1. Rh$_{4}$Zn$_{3}$Al intermetallic (I4/mmm, no. 139): HSE06 C$_{33}$ 291.0 GPa, C$_{44}$ 109.2 GPa, Voigt-Reuss-Hill Poisson ratio ν$_{VRH}$ 0.291, polycrystalline longitudinal elastic wave velocity v$_{l}$ 5.684 km/s, polycrystalline transverse sound velocity 3.084 km/s, Debye temperature (elastic) 432.5 K